gallium(III) arsenide [#216], ordered alloy with Sb substituting for 1 of 4 As atoms, Ga4As3Sb (P-43m), uncharged cell, pure shear stress on (111) along [11-2], other stresses zero | DFT (r2SCAN) | length of the most stretched Ga–As bond at 17.5% shear strain: 2.528 Å | length of the most stretched Ga–As bond at 21% shear strain: 2.538 Å | length of the most stretched Ga–As bond at 24.5% shear strain: 2.545 Å | length of the most stretched Ga–As bond at 28% shear strain: 2.552 Å | length of the most stretched Ga–As bond at 31.5% shear strain: 2.557 Å | length of the most stretched Ga–As bond at 35% shear strain: 2.565 Å